Simulation summary

DFT-PBEsol gives FeCoSi (P-3m1) a lattice constant a of 3.899 Å, a lattice constant c of 4.807 Å, a density of 7.498 g/cm³, a mean distance to the nearest neighbour of 2.367 Å, a mean distance from Fe to its 8 nearest neighbours of 2.410 Å and a mean distance from Co to its 8 nearest neighbours of 2.385 Å.
DFT-r2SCAN gives cubic Nb<sub>2</sub>VMo (F-43m, no. 216) a lattice constant a of 6.368 Å.
DFT-r2SCAN gives orthorhombic NbMo<sub>2</sub>Pt (Ama2, no. 40) a lattice constant a of 5.024 Å, a lattice constant b of 7.161 Å, a lattice constant c of 7.153 Å, a density of 12.38 g/cm³, a mean distance to the nearest neighbour of 2.586 Å and a shortest distance between two atoms of 2.512 Å.
DFT-HSE06 gives Rb<sub>Cs</sub> (9-fold site) in monoclinic Cs<sub>3</sub>HSe<sub>2</sub>O<sub>8</sub> (C2/m, no. 12) (1 out of 6) a lattice constant a of 11.37 Å, a lattice constant b of 6.314 Å, a lattice constant c of 8.824 Å, a mean distance from the doped site to its 9 nearest neighbours of 3.234 Å and a change in volume per atom of -1.673 %.
DFT-r2SCAN gives monoclinic Ni<sub>5</sub>Ge (C2/m, no. 12) a lattice constant a of 7.768 Å, a lattice constant b of 3.550 Å, a lattice constant c of 4.956 Å, a density of 9.325 g/cm³, a mean distance to the nearest neighbour of 2.452 Å and a β of the conventional cell of 107.5 °.
DFT-r2SCAN predicts that orthorhombic YGeBi (Cmcm, no. 63) has a lattice constant a of 4.445 Å, a lattice constant b of 16.65 Å, a lattice constant c of 4.160 Å, a density of 7.993 g/cm³, a mean distance to the nearest neighbour of 2.942 Å and a shortest distance between two atoms of 2.643 Å.
DFT-r2SCAN predicts that orthorhombic InSbO<sub>4</sub> (Cmmm, no. 65) has a lattice constant a of 6.667 Å, a lattice constant b of 6.969 Å, a lattice constant c of 3.188 Å, a density of 6.740 g/cm³, a mean distance to the nearest neighbour of 2.004 Å and a mean distance from Sb to its 6 nearest neighbours of 2.007 Å. As measured, InSbO4 (monoclinic) has a density of 6.89 g/cm³.
rVV10 gives Bi<sub>Te</sub> (site 1 of 3) in α-As<sub>2</sub>Te<sub>3</sub> (C2/m, no. 12) (Bi doping level: 5.56%) a lattice constant a of 14.13 Å, a lattice constant b of 4.171 Å, a lattice constant c of 10.33 Å, a mean distance from the doped site to its 3 nearest neighbours of 2.930 Å and a change in volume per atom of -0.919 %.
DFT-r2SCAN predicts that In<sub>Mg</sub> in tetragonal Mg<sub>2</sub>Sc<sub>3</sub>Hf (P4/mmm, no. 123) (1 out of 8) has a lattice constant a of 3.249 Å, a lattice constant c of 13.21 Å, a mean distance from the doped site to its 12 nearest neighbours of 3.186 Å and a change in volume per atom of -0.716 %.
DFT-r2SCAN predicts that Ga<sub>Ge</sub> (site 1 of 3) in orthorhombic ordered SrSi<sub>0.25</sub>Ge<sub>0.75</sub> (Pmm2, no. 25) (1 out of 12) has a lattice constant a of 4.164 Å, a lattice constant b of 4.833 Å, a lattice constant c of 11.38 Å, a mean distance from the doped site to its 2 nearest neighbours of 2.630 Å and a change in volume per atom of 0.376 %.
DFT-r2SCAN predicts that orthorhombic Y<sub>4</sub>Sc<sub>3</sub>InN<sub>8</sub> (Imm2, no. 44) has a lattice constant a of 4.745 Å, a lattice constant b of 4.750 Å and a lattice constant c of 18.85 Å.
DFT-r2SCAN gives Si<sub>C</sub> in hexagonal Nb<sub>4</sub>AlSnC<sub>2</sub> (P-6m2, no. 187) (1 out of 8) a lattice constant a of 3.226 Å, a lattice constant c of 13.88 Å, a mean distance from the doped site to its 6 nearest neighbours of 2.377 Å and a change in volume per atom of 2.808 %.
DFT-r2SCAN predicts that Mg<sub>V</sub> in L12 VIr<sub>3</sub> (Mg doping level: 25%) has a lattice constant a of 3.822 Å, a mean distance from the doped site to its 12 nearest neighbours of 2.741 Å and a change in volume per atom of 0.985 %.
DFT-HSE06 predicts that S<sub>O</sub> (3-fold site) in beta-HfMo<sub>2</sub>O<sub>8</sub> (C2/c, no. 15) (1 out of 32) has a lattice constant a of 11.43 Å, a lattice constant b of 8.110 Å, a lattice constant c of 7.622 Å, a mean distance from the doped site to its nearest neighbour of 2.253 Å and a change in volume per atom of 3.828 %.
DFT-r2SCAN gives Co<sub>Ir</sub> in rhombohedral BaIr<sub>2</sub>RhGa<sub>4</sub> (R-3m, no. 166) (1 out of 8) a lattice constant a of 4.219 Å, a lattice constant c of 28.91 Å, a mean distance from the doped site to its 10 nearest neighbours of 2.627 Å and a change in volume per atom of -0.718 %.
DFT-PBEsol predicts that hexagonal Ni<sub>5</sub>Si (P-62m, no. 189) has a lattice constant a of 4.239 Å and a lattice constant c of 3.988 Å.